formula & space group & case & theory & remark & result \\
\hline
bare α-Al2O3(0001) & - & surface Al atom (bonded to 3 O, and to Ru of the adsorbate; 0.5 Å above the adsorbate-free surface's top heavy atom) beside intact adsorbed Ru(EtCp)2, coverage 0.73 per nm² & PBEsol ΔSCF on r2SCAN+rVV10 geometries & its lab check passed, but had no case like this; its calibration, in a metal, may not carry over & binding energy E$_b$ of the aluminum 2p3/2 level with respect to the vacuum level of the surface without adsorbates (calibrated to one measured line) 78.19 eV \\
Zr2Au2In & P4/mbm & r2SCAN structure & r2SCAN + Boltzmann transport with a constant relaxation time & this method missed its lab check on Hall coefficients for a constant mean free path; a component's sign depends on the scattering that is assumed; so anisotropic that a polycrystal's value can lie far from the mean & ordinary R$_H$ (B ∥ a, B → 0, 295 K) -1.15 ×10⁻¹⁰ m³/C; low-field ordinary Hall coefficient R$_H$ at 295 K for B ∥ c -10.0 ×10⁻¹⁰ m³/C; orientationally averaged weak-field ordinary Hall coefficient at 295 K -4.11 ×10⁻¹⁰ m³/C \\
NiCl2(10-14) & - & reaction Ni* + 2 Cl* + 2 CH4(g) → Ni vacancy + Ni(CH3)2(g) + 2 HCl(g) at a top Ni atom (originally bonded to 5 Cl), 1.44 nm² cell & rev-vdW-DF2//r2SCAN+rVV10 & r2SCAN+rVV10 missed its lab check on which materials etch; another spin state is close in energy; its electronic state is in doubt & net reaction energy per atom removed 5.66 eV \\
dissociation of adsorbed SiCl$_3$ into adsorbed SiCl$_2$ and Cl on Ir(111) & - & - & optB88-vdW//rev-vdW-DF2 & not checked against measurements & reaction energy E$_{rxn}$, non-interacting separate adsorbates -0.33 eV \\
HfN & Fm-3m & interstitial O, under 1 bar of O2, if no compound forms & r2SCAN+rVV10 on rescaled r2SCAN geometries & not checked against measurements; beyond the dilute limit, so only a formal value & base-10 logarithm of the solid solubility of oxygen at 100 °C in atoms per matrix atom 6.0; base-10 logarithm of the solid solubility of oxygen at 400 °C in atoms per matrix atom 1.0; base-10 logarithm of the solid solubility of oxygen at 800 °C in atoms per matrix atom -1.2 \\
free-standing HfO$_2$ slab (parent phase: polar orthorhombic Pca21, orientation: (001), cation layers: 6) & - & polarization along c, per 26 Å² cell: 4 H$_2$O on each side, 1 H⁺ removed from the positive side and added to the negative side & LDA on r2SCAN+rVV10 geometries & not checked against measurements; rough, as the bare film leaves this phase & ΔE$_{ads}$ per cell for H$_2$O on the clean film (negative for exothermic adsorption) -11.826 eV \\
clean RuAl(110) & - & F atom (bonded to Al and Ru of the surface; one of 2 alike) of reacted F2 (split into 2 × F (on Al and Ru)), surface coverage 1.00 nm⁻² & r2SCAN ΔSCF on r2SCAN+rVV10 geometries & not checked against measurements; other products may be lower & F 1s core-level shift vs. F-bonded F in gaseous F$_2$ (adsorbate-free surface work function added to the binding energy) -7.77 eV; F 1s core-level shift in the initial-state approximation (referenced to F bonded to F in gas-phase F$_2$, with the pre-adsorption work function added) -3.15 eV; final-state part of ΔBE(F 1s) vs. F bonded to F in F$_2$(g) (work function Φ of the adsorbate-free surface added) -4.62 eV \\
amorphous SiO2 & - & reaction Si-O + H2S → Si-SH + H-O of one molecule with one Si-O bond, at one 1.64 Å bond picked for a low product, with the attacked Si bonded to 4 O, and the leaving O to 2 Si at an angle of 128° to the bond & PBE0-D3(BJ) on r2SCAN+rVV10 geometries & not checked against measurements; a learned potential made the glass & pre-reaction complex (PRC) formation energy from the free gas molecule and the empty glass host -0.40 eV \\
the gas-phase protolysis MoCl5 + (CH3)2NNH2 → Mo(CH3N(CH3)NH)Cl4 + HCl & - & - & ωB97X-D3(BJ) & - & r(Mo–N) for the bond formed in the first product 1.86 Å; Mayer bond order (MBO) of the newly formed Mo–N bond in the first product 1.65; q$_{Hirshfeld}$(Mo) in product 1 0.66 e; r(H–Cl) for the bond formed in the second product 1.28 Å; Mayer bond order of the new H-Cl bond in the second product 0.99 \\
ionization equilibrium [Ni(OH)$_2$(H$_2$O)$_4$]⁺ ⇌ H⁺ + [Ni(OH)$_3$(H$_2$O)$_3$] in aqueous media & - & - & r2SCAN-D4/SMD//B3LYP-D4 with 12 explicit outer waters & the same calculation in ωB97M-V/SMD missed its lab check; the method's mean absolute error on like measurements is 2.6 log units & ionisation constant pKa at 25 °C 2.5 \\
single gas-phase pair of neutral Si and Bi atoms & - & head-on impact, CM-frame energies, lowest electronic state obtained & scalar-relativistic MP2 & not checked against measurements; lacks spin-orbit coupling, which matters here & r$_{min}$ at 1 eV 1.869 Å; r$_{min}$ at 3 eV 1.785 Å; r$_{min}$ at 10 eV 1.612 Å; r$_{min}$ at 30 eV 1.379 Å; r$_{min}$ at 100 eV 1.087 Å \\
bixbyite In2O3 & Ia-3 & vanadium (V, which isn't a vacancy) on In's site, in its lowest form at each charge & DD-r2SCAN & not checked against measurements & (+1/+2) charge transition level above the VBM 1.74 eV; shift per unit pressure of the (+2/+1) defect level measured from the valence band edge, E$_T$ − E$_V$ -16 meV/GPa; d(E$_C$ − E$_T$)/dp, +2/+1 level 51 meV/GPa \\
vitreous Si$_2$N$_2$O & - & reaction Si-O + H2 → Si-H + H-O of one molecule with one Si-O bond, site selected as typical, Si–O distance 1.64 Å, first shell of 1 O and 3 N for the attacked Si and 2 Si for the leaving O, Si–O–Si = 157° & r2SCAN+rVV10 & a learned potential made the glass & ZPVE contribution to the reactant-complex energy (w.r.t. the infinitely separated molecule and glass) 0.12 eV; ZPE(TS) − ZPE(free gas) − ZPE(empty glass) 0.12 eV; ZPE-corrected minus uncorrected reaction energy (both measured from the free gas and the empty glass) 0.25 eV \\
single gas-phase pair of neutral As and Ru atoms & - & ΔE = E$_{pair}$ − ΣE_atom, lowest electronic state identified & scalar-relativistic MP2 & not checked against measurements & V(r = 1 Å) 161.8 eV; V(r = 1.1 Å) 100.1 eV; V(r = 1.2 Å) 60.92 eV; V(r = 1.3 Å) 36.23 eV; V(r = 1.4 Å) 20.62 eV; V(r = 1.6 Å) 4.701 eV \\
bare Cu(111) vs. a-SiO$_2$ (4.1 OH/nm²) & - & initial uptake of isopropoxodimethylaluminium after the inhibitor acetylacetone (enol) (100 Pa; a layer with a one-molecule gap in each cell wherever it stays), p$_{precursor}$ = 10 Pa & transition-state theory on rev-vdW-DF2//r2SCAN+rVV10 (no better than guessing on published processes) & this method missed its lab check on sticking probabilities; first steps on ideal surfaces, not a film's selectivity; one patch of a glass that a learned potential made; the reference surface relaxed to a lower form; the slab has a lower form; this approach missed its lab check on selectivity; uptake on Cu(111) is rough; uptake on SiO2 may be too high & log10 of the ratio of the uptake rate on Cu(111) to that on SiO$_2$ at 150 °C -0.4 \\
amorphous In-Ga oxide (In:Ga = 3:1) & - & O atom (bonded to 2 In and 1 Ga; 2.70 Å from the defect) at an O vacancy (charge +2; the missing O was bonded to 2 In and 1 Ga; nearest metals In at 2.4 Å, In at 2.5 Å, Ga at 3.0 Å, In at 3.2 Å and Ga at 3.4 Å) & r2SCAN & not checked against measurements; a learned potential made the glass; without the cell's charged background, about 0.2 eV higher per unit of positive charge; with the core hole its sign may differ & initial-state O 1s binding energy relative to the average for oxygen in the defect-free film -0.17 eV; initial-state O 1s core-level shift (CLS) from the same atom's binding energy in the pristine structure 0.05 eV \\